Calculated properties

α-cristobalite SiO2(101) with 4.9 Cl per nm², C atom (in C2H6Ga; bonded to 3 H and Ga; one of 2 alike) of reacted GaMe3 (split into C2H6ClGa (with Cl from the slab, with no bond to the surface) and CH3 (on Si)), coverage 0.61 per nm² / HSE06 ΔSCF on r2SCAN+rVV10 geometries (remark: not checked against measurements; other products may be lower) / C 1s core-level shift relative to C bonded to 3 H and Ga in gas-phase GaMe3: -0.04 eV